Calculated properties

When gaseous PbF⁻ (triplet, anion of: lead monofluoride) is calculated with ωB97X-D3(BJ), the Pb-F distance is 2.162 Å.